Computed values

When As$_{3}$La$_{6}$P$_{2}$Sb (#12) is calculated with r2SCAN+rVV10, the elastic constant C$_{46}$ is -8.4 GPa.